First-principles data

r2SCAN gives a Ga atom (bonded to 4 O; 3.51 Å from the defect) at an O vacancy (charge +2; the missing O was bonded to 2 In and 2 Zn; nearest metals In at 2.2 Å, In at 2.4 Å, Zn at 2.7 Å, Zn at 2.9 Å and Zn at 3.1 Å) in a-InGaZnO4 cooled at a rate of 270 × 10¹² K/s (remark: such values missed their lab check; a learned potential made the glass; the sign means little, as η is near 1) a C_Q(⁷¹Ga) of 12.5 MHz and a η_Q of 0.92. HSE06 on r2SCAN geometries gives a Ga atom (with a share of the trapped electrons; neighbours O at 1.88, 1.92 and 1.94 Å; nearest metal In at 2.62 Å; 2.08 Å from the defect) at an O vacancy holding one H (charge -1; as H on metal; the missing O was bonded to 2 In, 1 Ga and 1 Zn; nearest metals Ga at 2.1 Å, In at 2.1 Å, Zn at 2.4 Å, In at 2.5 Å and In at 3.6 Å) in a-InGaZnO (In:Ga:Zn = 3:2:1) (remark: such values missed their lab check; a learned potential made the glass; metals trap two of the electrons, and in HSE06 such forms are almost never as stable as charge +1; includes a lasting rearrangement of the glass) a C_Q(⁷¹Ga) of 47.0 MHz and a η_Q of 0.30. LAK on r2SCAN geometries predicts that a Ga atom (bonded to 4 O; 2.75 Å from the defect) at interstitial H (charge +1; as a hydroxyl; nearest metals Zn at 2.3 Å, Zn at 2.5 Å, Zn at 2.5 Å, In at 2.6 Å and Ga at 2.7 Å) in amorphous In-Ga-Zn oxide (In:Ga:Zn = 1:1:4) (remark: such values missed their lab check; a learned potential made the glass) has a C_Q(⁷¹Ga) of -15.1 MHz. LAK on r2SCAN geometries gives a Ga atom (bonded to 4 O at 1.81 to 1.94 Å) in amorphous Ga-Zn oxide (Ga:Zn = 1:2) (defect-free, quenched sample 1) (remark: such values missed their lab check; a learned potential made the glass) a C_Q(⁷¹Ga) of -19.3 MHz. HSE06 on r2SCAN geometries gives a Ga atom (bonded to 4 O at 1.82 to 1.88 Å) in a-InGaZnO (In:Ga:Zn = 1:1:2) (quenched, defect-free, sample ID 4) (remark: such values missed their lab check; a learned potential made the glass) a C_Q(⁷¹Ga) of -14.9 MHz. HSE06 on r2SCAN geometries gives a Ga atom (bonded to 5 O; 3.51 Å from the defect) at interstitial H (charge -1; as a hydroxyl; nearest metals Ga at 2.6 Å, In at 2.7 Å, In at 2.8 Å, In at 2.9 Å and Zn at 2.9 Å) in a-InGaZnO (In:Ga:Zn = 1:4:1) (remark: such values missed their lab check; a learned potential made the glass; metals trap two of the electrons, and in HSE06 such forms are almost never as stable as charge +1; includes a lasting rearrangement of the glass; the sign means little, as η is near 1) a C_Q(⁷¹Ga) of -15.6 MHz. HSE06 on r2SCAN geometries gives a Ga atom (bonded to 4 O; 3.32 Å from the defect) at an O vacancy holding one H (charge +1; as H on metal; the missing O was bonded to 2 Ga and 2 Zn; nearest metals Ga at 1.8 Å, Zn at 2.1 Å, Ga at 2.4 Å, Zn at 2.6 Å and Ga at 3.4 Å) in amorphous Ga-Zn oxide (Ga:Zn = 2:1) (remark: such values missed their lab check; a learned potential made the glass) a C_Q(⁷¹Ga) of 6.8 MHz. r2SCAN gives a Ga atom (bonded to 5 O; 2.58 Å from the defect) at interstitial H (charge +1; as a hydroxyl; nearest metals Ga at 2.6 Å, Zn at 2.6 Å, Ga at 2.6 Å, Ga at 2.9 Å and Ga at 3.3 Å) in a-InGaZnO (In:Ga:Zn = 2:3:1) (remark: such values missed their lab check; a learned potential made the glass; the sign means little, as η is near 1) a C_Q(⁷¹Ga) of -18.7 MHz and a η_Q of 0.90. LAK on r2SCAN geometries gives a Ga atom (bonded to 6 O; to 4 O without the defect; 3.80 Å from the defect) at interstitial H (charge -1; as H on metal; nearest metals In at 1.7 Å, Zn at 1.9 Å, Ga at 2.3 Å, Ga at 2.9 Å and In at 3.3 Å) in a-InGaZnO (In:Ga:Zn = 1:3:2) (remark: such values missed their lab check; a learned potential made the glass; usually not the lowest form at this charge) a C_Q(⁷¹Ga) of 26.5 MHz. r2SCAN gives a Ga atom (bonded to 5 O at 1.84 to 2.14 Å) in a-InGaZnO (In:Ga:Zn = 1:2:1) (quenched, defect-free, sample ID 1) (remark: such values missed their lab check; a learned potential made the glass) a C_Q(⁷¹Ga) of 15.0 MHz and a η_Q of 0.58. r2SCAN predicts that a Ga atom (bonded to 6 O; 4.00 Å from the defect) at an O vacancy (charge 0; the missing O was bonded to 3 Ga; nearest metals Ga at 1.4 Å, Ga at 1.5 Å, Ga at 2.3 Å, Ga at 3.2 Å and Ga at 3.6 Å) in a-Ga2O3 (remark: such values missed their lab check; a learned potential made the glass) has a C_Q(⁷¹Ga) of -17.9 MHz and a η_Q of 0.31. r2SCAN gives a Ga atom (bonded to 4 O at 1.82 to 1.87 Å) in amorphous In-Ga-Zn oxide (In:Ga:Zn = 10:1:1) (defect-free, quenched sample 1) (remark: such values missed their lab check; a learned potential made the glass) a C_Q(⁷¹Ga) of -14.2 MHz and a η_Q of 0.19. LAK on r2SCAN geometries predicts that a Ga atom (bonded to 5 O at 1.87 to 1.94 Å) in amorphous Ga-Zn oxide (Ga:Zn = 5:1) (defect-free, quenched sample 1) (remark: such values missed their lab check; a learned potential made the glass) has a C_Q(⁷¹Ga) of 12.0 MHz. HSE06 on r2SCAN geometries predicts that a Ga atom (bonded to 5 O at 1.85 to 2.06 Å) in a-InGaZnO (In:Ga:Zn = 3:1:1) (quenched, defect-free, sample ID 3) (remark: such values missed their lab check; a learned potential made the glass) has a C_Q(⁷¹Ga) of 16.9 MHz. HSE06 on r2SCAN geometries gives a Ga atom (bonded to 4 O at 1.83 to 1.97 Å) in amorphous In-Ga oxide (In:Ga = 1:5) (defect-free, quenched sample 2) (remark: such values missed their lab check; a learned potential made the glass) a C_Q(⁷¹Ga) of 19.3 MHz. r2SCAN predicts that a Ga atom (bonded to 4 O; 3.50 Å from the defect) at an O vacancy holding one H (charge -1; as H on metal; the missing O was bonded to 1 Ga and 3 Zn; nearest metals Ga at 1.5 Å, Zn at 1.7 Å, Zn at 1.8 Å, Zn at 2.0 Å and Ga at 3.3 Å) in amorphous Ga-Zn oxide (Ga:Zn = 1:1) (remark: such values missed their lab check; a learned potential made the glass; metals trap two of the electrons, and in HSE06 such forms are almost never as stable as charge +1) has a C_Q(⁷¹Ga) of 13.3 MHz and a η_Q of 0.50. r2SCAN gives a Ga atom (bonded to 4 O at 1.81 to 1.88 Å) (the higher in coupling of 2 such) in amorphous In-Ga-Zn oxide (In:Ga:Zn = 2:2:1) (defect-free, quenched sample 6) (remark: such values missed their lab check; a learned potential made the glass; the sign means little, as η is near 1) a C_Q(⁷¹Ga) of 14.0 MHz and a η_Q of 0.90. HSE06 on r2SCAN geometries gives a Ga atom (bonded to 5 O; to 4 O without the defect; 3.50 Å from the defect) at an O vacancy (charge 0; the missing O was bonded to 2 In and 2 Ga; nearest metals Ga at 1.8 Å, In at 1.8 Å, Ga at 2.2 Å, In at 2.8 Å and Ga at 3.5 Å) in amorphous indium-gallium oxide (1:2 In:Ga) (remark: such values missed their lab check; a learned potential made the glass; includes a lasting rearrangement of the glass) a C_Q(⁷¹Ga) of -19.5 MHz. HSE06 on r2SCAN geometries gives a Ga atom (bonded to 5 O; to 4 O without the defect; 3.38 Å from the defect) at interstitial H (charge -1; as H on metal; nearest metals Zn at 1.7 Å, In at 1.9 Å, Ga at 2.4 Å, Zn at 3.2 Å and In at 3.3 Å) in a-InGaZnO (In:Ga:Zn = 3:1:2) (remark: such values missed their lab check; a learned potential made the glass; usually not the lowest form at this charge) a C_Q(⁷¹Ga) of 15.5 MHz.